First-principles data

AgZn2GaSe4 (space group I-42m, #121), +2.4% uniaxial strain along [110], other dimensions held
functional: DFT (PBEsol)
E_strained − E_unstrained: 4.148 meV/atom
applied uniaxial stress (σ > 0 for tension): 2.338 GPa

Na2MgZrSe4 (space group P2/m, #10), +1% biaxial strain in the (010) plane
functional: r2SCAN meta-GGA
E_strained − E_unstrained: 1.302 meV/atom
mean biaxial stress (tension positive): 0.890 GPa

Sr3CaO4 (space group Pm-3m, #221), -0.5% uniaxial strain along [001]
functional: rigid-ion Morse (force field)
E_strained − E_unstrained: 0.229 meV/atom
applied uniaxial stress (σ > 0 for tension): -0.914 GPa

Pb5SnS2Te4 (space group Pm, #6), -1.2% biaxial strain in the (100) plane
functional: r2SCAN+rVV10
E_strained − E_unstrained: 1.720 meV/atom
mean biaxial stress (tension positive): -0.700 GPa

Fr2LuAgBr6 (space group Fm-3m), +0.75% uniaxial strain along [110]
functional: DFT (PBEsol)
E_strained − E_unstrained: 0.149 meV/atom
applied uniaxial stress (σ > 0 for tension): 0.189 GPa

AgCd2InS4 (space group I-42m, #121), -3% biaxial strain in the (001) plane
functional: r2SCAN meta-GGA
E_strained − E_unstrained: 6.667 meV/atom
mean biaxial stress (tension positive): -1.453 GPa

ScAl2N3 (space group I-4m2, #119), -0.75% uniaxial strain along [100]
functional: PET-OMat-S (machine-learned potential)
E_strained − E_unstrained: 0.537 meV/atom
applied uniaxial stress (σ > 0 for tension): -1.883 GPa

TaPt (space group Cmcm, #63), -1.5% biaxial strain in the (010) plane
functional: PET-OMAD-S (machine-learned potential)
E_strained − E_unstrained: 8.937 meV/atom
mean biaxial stress (tension positive): -6.018 GPa